At the HSE06+rVV10 on r2SCAN+rVV10 geometries level, free-standing monolayer 1H-WS2 with O in place of one S of the upper face (81-atom periodic supercell) shows a highest filled level relative to the vacuum (upper face) of -6.23 eV and a lowest empty level relative to the vacuum (upper face) of -3.89 eV.